DFT results

Task: estimate the HSE06 result for the complex formed by Li in an interstitial position and N incorporated on the O sublattice in low quartz (SiO<sub>2</sub>) (charge +1, spin 1/2, about C1 symmetry, nucleus: Si with 3 O at 1.59 to 1.64 Å, 1 N at 1.72 Å and 1 Li at 2.58 Å, 1.72 Å from the atom with the most spin) (remark: the isotropic part lacks core polarization).
Answer: ²⁹Si principal hyperfine coupling constant (smallest in magnitude) 34.3 MHz, middle principal silicon-29 HFC value by magnitude 35.6 MHz and ²⁹Si A-tensor eigenvalue of greatest magnitude 36.8 MHz

Q: What does HSE06 give for the complex formed by Sc incorporated on the Al sublattice and Hf incorporated on the Al sublattice in AlN (charge -1, spin 1, about Cs symmetry, nucleus: Al with 4 N at 1.87 to 1.92 Å, 4.63 Å from the atom with the most spin) (remark: the isotropic part lacks core polarization)?
A: The smallest-magnitude principal component of A(²⁷Al) is 6.05 MHz, the ²⁷Al principal hyperfine constant A<sub>ii</sub> (middle in magnitude) is 6.08 MHz and the principal ²⁷Al hyperfine coupling of largest magnitude is 7.18 MHz.

Q: What does RPBE//r2SCAN+rVV10 give for the reaction N-Ta(NtBu)(NEt2)2* + NH2 → N-Ta(NtBu)(NEt2)(NEtCHMe)* + NH3 (hydrogen abstraction by a radical; following N-H* + Ta(NtBu)(NEt2)3 → N-Ta(NtBu)(NEt2)2* + HNEt2; the grafted Ta is bonded to one N of the surface) on θ-TaN(0001) with 1 ML NH on the bulk-continuation N sites (0.89 nm² supercell) (remark: not checked against measurements; its electronic state is in doubt)?
A: The product desorption energy is -0.06 eV.

Task: estimate the r2SCAN on r2SCAN+rVV10 geometries result for the reaction Sn-O + HBr → Sn-Br + H-O of one molecule with one Sn-O bond in a-SnO<sub>2</sub> (scission of a representative 2.05 Å bond, with 6 O around the attacked tin and 3 Sn around the leaving oxygen, whose other bonds lie 102° and 130° from it) (remark: barely checked against measurements; a learned potential made the glass; other bonds change too; probably about 0.2 eV too low, to judge by coupled cluster on molecules; the search is unsure in glasses with a metal).
Answer: barrier to reaction from the molecule's energetically most favourable state beside the bond 0.08 eV

Q: What does rev-vdW-DF2 give for the reaction MoF5* → MoF4* + F* on Mo(110) precovered with 10.7 F per nm² (1.12 nm² cell) (remark: this method missed its lab check on clean surfaces' barriers; the layer rearranges into a higher form than its reference, and a lower one may exist; an adsorbed state may be short-lived; it may split as it lands; the layer has a lower arrangement that the search missed)?
A: The E<sub>TS</sub> − E<sub>IS</sub>, with the adsorbed reactant as initial state is 0.23 eV.

Task: estimate the rev-vdW-DF2 result for the band of the bend of OH bonded to two Hf (the 4th highest in wavenumber of 4 such; one mode per cell) at the reacting site before the step O-H* + O-MoO2Cl* → (O)2MoO2* + HCl (earlier: MoO2Cl2 binds at O-H and loses Cl as HCl) on hydroxylated monoclinic HfO<sub>2</sub>(-111) with terminal and bridging OH densities of 2.3 and 2.3 nm⁻² respectively (1.3 nm² surface cell) (remark: not checked against measurements; other bonds also changed, which the equation doesn't show; less sure, as it couples to atoms that were held).
Answer: IR intensity per cell with the field normal to the surface 11 km/mol

Q: What does rev-vdW-DF2 give for the reaction AlH(CH3)Cl* → Al(CH3)Cl* + H* on Al/Cu-terminated η2-CuAl(001) (axes b < c < a) (remark: this method puts whole depositions too far uphill)?
A: The reaction energy for separately adsorbed reactants and products is 0.29 eV.

Task: estimate the r2SCAN+rVV10 result for the reaction Ga-O + HF → Ga-F + H-O of one molecule with one Ga-O bond in a-Ga<sub>2</sub>O<sub>3</sub> (unreacted network without the molecule, at one low-product-energy Ga–O bond of 1.78 Å, attacked Ga with 4 O neighbours, leaving O with 2 Ga neighbours, bond angle 140° to it at the leaving O) (remark: a learned potential made the glass).
Answer: q<sub>Bader</sub>(attacked Ga) 1.94 e and leaving O Bader charge -1.29 e

Q: What does r2SCAN give for cubic SrTiO3 (Pm-3m) with Y on 12.5% of the Sr sites (2.1×10²¹ cm⁻³) (periodic array of neutral dopants, at the undoped r2SCAN lattice, no spin-orbit coupling) (remark: not checked against measurements; forms that distort the whole host were lower)?
A: The E<sub>V</sub>(doped) − E<sub>V</sub>(undoped) with the host cores aligned is -0.099 eV, the VBM spectral weight is 98 %, the Y character of the VBM is 0.2 %, the energy shift of the bottom of the conduction band on doping, with the cores of the host atoms lined up is 0.104 eV, the remaining spectral weight at the bottom of the conduction band is 99 % and the proportion of the CBM wavefunction residing on Y is 1.1 %.

Q: What does HSE06-D3(BJ)//r2SCAN+rVV10 with a ωB97M-V cluster correction give for the reaction SiH2CH3* + H* → SiH2* + CH4(g) (elimination from an adsorbed fragment; the group's CH3 leaves with the other site's H) at two neighbouring rebonded atoms at a step's foot (Si-SiH2CH3 and Si-H) on otherwise H-covered Si(001)-(2×1) with SB steps (rebonded) (4.73 nm² supercell) (remark: not checked against measurements)?
A: The ΔE‡ (from the start of the path) is 3.12 eV.

Task: estimate the r2SCAN with a full core hole result for an O atom (neighbours Ga at 1.84 Å (which has 5 O), In at 2.09 Å (5 O), In at 2.17 Å (6 O)) in amorphous In-Ga-Zn oxide (In:Ga:Zn = 4:1:1) (defect-free, quenched sample 6, 1 eV broadening, energy scale calibrated to ZnO's measured peak) (remark: such values missed their lab check; a learned potential made the glass).
Answer: O K-edge absorption onset at a cross section of 0.25 Mb 531.78 eV, E<sub>centroid</sub> (O K-edge XAS, 528–548 eV) 538.45 eV, X-ray absorption peak energy E<sub>p</sub> (O K edge, 1st of 2 peaks) 533.6 eV and energy of the 2nd of 2 maxima in the oxygen K-edge X-ray absorption spectrum 539.1 eV

Q: What does ωB97M-V//ωB97X-D3(BJ) give for the gas-phase reaction of the rhodium amidinate complex Rh(Me-amd)(CO)<sub>2</sub> with atomic bromine to form Rh(CH<sub>3</sub>NC(CH<sub>2</sub>)NCH<sub>3</sub>)(CO)<sub>2</sub> and HBr (Me-amd: N,N'-dimethylacetamidinate) (remark: this method missed its lab check on activation energies; the saddle lies below the separated products)?
A: The activation enthalpy ΔH‡ at 298 K for the doublet pathway from isolated reactants is 46.0 kJ/mol.

Q: What does ωB97X-D3(BJ) give for the vapor-phase conversion of GaF<sub>3</sub> and Zn(C<sub>2</sub>H<sub>5</sub>)<sub>2</sub> into Ga(C<sub>2</sub>H<sub>5</sub>)F<sub>2</sub> and Zn(C<sub>2</sub>H<sub>5</sub>)F by exchange of ligands?
A: The molar reaction entropy Δ<sub>r</sub>S at T = 298 K and p = 1 bar is 8.3 J/(mol K).

Q: What does HSE06 ΔSCF on r2SCAN geometries give for a vacant S site in cubic ZnS (charge -2, atom: Zn with 1 Zn at 2.41 Å and 3 S at 2.44 to 2.72 Å, 1.9 Å from the defect) (remark: such values missed their lab check, which had only other elements)?
A: The Zn 2p BE shift vs. pristine crystal is -1.45 eV.

Q: What does LC-ωPBE-D3(BJ)/SMD//B3LYP-D4 give for the aqueous cleavage of the Si-O bond of Si(C<sub>6</sub>H<sub>5</sub>)(OH)<sub>2</sub>-OSiH<sub>3</sub> (a cluster model of a low-k film or a silane's monolayer) by HF<sub>2</sub>⁻ (3 added explicit waters, c(etchant) = 1 mol/L, along the associative path) (remark: this method missed its lab check)?
A: The Gibbs free energy of the reactant complex relative to the separated reactants at 25 °C is 12.4 kJ/mol, the G<sub>rel</sub> of the 1st TS (forming Si–F bond, 25 °C, zero at separated reactants) is 49.3 kJ/mol, the free-energy difference at 25 °C (first intermediate, an adduct, minus separated reactants) is 39.4 kJ/mol, the ΔG of the second intermediate vs. separated reactants (adduct, 25 °C) is 41.7 kJ/mol, the TS3 free energy vs. free reactants (Si-O bond rupture, 25 °C) is 49.3 kJ/mol and the Gibbs free energy change from the separated reactants to the product complex at 25 °C is 9.6 kJ/mol.

Task: estimate the RPBE//rev-vdW-DF2 result for NbF<sub>5</sub>* → NbF<sub>4</sub>* + F* on Si-terminated NbSi<sub>2</sub>(10-12) with 13.7 Si/nm² preadsorbed (supercell area of 1.53 nm²) (remark: the layer has a lower arrangement that the search missed; the top lies below the separated reactants or products).
Answer: E<sub>a</sub>,app (from the gas-phase reactant) -0.25 eV and TS energy shift, covered minus clean surface, gas-referenced -0.88 eV